Computed values

Calculations on the reaction Si-H* + SiMe3(NMe2) → Si-SiMe3* + HNMe2 (SiMe3(NMe2) = (dimethylamino)trimethylsilane) on silicon (100)-(2×1) surface in which every dimer carries one NH2 group and one hydrogen atom (NH2 always on the same side of the row) (simulation cell cross-section 1.18 nm²) with rev-vdW-DF2//r²SCAN+rVV10 (remark: r2SCAN+rVV10 missed its lab check on barriers; a higher saddle may lie on the way; the saddle covers only part of the step) yield an activation barrier from the adsorbed state of 1.27 eV and a ΔE_TS (vs. separated reactants) of 0.78 eV.
With rev-vdW-DF2//r²SCAN+rVV10, we obtain for the reaction O-AlMe(OiPr)* + H → O-Al(OiPr)(CH2)* + H2 (hydrogen abstraction by a radical; following O-H* + AlMe2(OiPr) → O-AlMe(OiPr)* + CH4; the grafted Al is bonded to one O and one OH of the surface) on α-cristobalite SiO2(101) with 4.9 Q3 silanols (single Si-OH) per nm² (periodic surface cell, 1.63 nm²) (remark: not checked against measurements) an activation energy from the adsorbed state of 0.11 eV, a relative energy of the transition state (zero = separated reactants) of 0.02 eV, a backward barrier from the adsorbed products of 0.31 eV and an energetic span of the reaction path, desorption included (largest rise from any state to a later one) of 0.11 eV.